Simulation summary

r2SCAN predicts that F in an interstitial position ($\mathrm{F_{i}}$) in ordered FeGe$_{0.5}$Si$_{0.5}$ (space group #123) has a binding energy E$_{b}$ of one inserted F atom of -1.93 eV, a ΔV on adding one F atom of 35.7 Å³ and a ΔM$_{tot}$ of the cell on adding one F atom of 1.66 Bohr magnetons. r2SCAN predicts that F in an interstitial position ($\mathrm{F_{i}}$) in vanadium tetraphosphide (space group #15) has a binding energy E$_{b}$ of one inserted F atom of 1.16 eV, a ΔV on adding one F atom of 11.3 Å³ and a ΔM$_{tot}$ of the cell on adding one F atom of 1 Bohr magnetons. r2SCAN predicts that interstitial F in Mo3Pd13 (space group Amm2) has a binding energy E$_{b}$ of one inserted F atom of 0.27 eV, a ΔV on adding one F atom of 15.8 Å³ and a ΔM$_{tot}$ of the cell on adding one F atom of 0.00 Bohr magnetons. r2SCAN predicts that interstitial F in La2NiO4 (space group Cmce) has a binding energy E$_{b}$ of one inserted F atom of 3.51 eV, a ΔV on adding one F atom of 1.5 Å³ and a ΔM$_{tot}$ of the cell on adding one F atom of 0.00 Bohr magnetons.